First-principles data

Calculations on a V_{O}-Zr_{Hf} pair in ferroelectric orthorhombic hafnium dioxide (charge +1, spin 1/2, on the O site with 3 Hf at a mean 2.10 Å, about C1 symmetry) with PBEsol on HSE06 geometries (remark: the electron may be partly the host's own) yield a summed spin population Σρ(Hf) of 0.36 electrons, a summed spin population Σρ(O) of 0.37 electrons and a summed spin population Σρ(Zr) of 0.26 electrons.

With r2SCAN on HSE06 geometries, we obtain for an Oᵢ-Ta_{Hf} pair in ordered Hf₀.₅Zr₀.₅O₂ (space group Pc) (polar orthorhombic phase, Hf and Zr in alternate (001) planes, charge -2, spin 1/2, about C1 symmetry) a summed spin population Σρ(Hf) of 0.05 electrons, a summed spin population Σρ(O) of 0.25 electrons, a summed spin population Σρ(Ta) of 0.65 electrons and a summed spin population Σρ(Zr) of 0.05 electrons.